First-principles data

1. Ba8HfTi7O24 (I4mm): HSE06 hybrid DFT high-frequency dielectric constant ε∞ 4.85, wavenumber of the lowest optical phonon at the Γ point -180 cm⁻¹, maximum zone-center phonon frequency with LO-TO splitting 824 cm⁻¹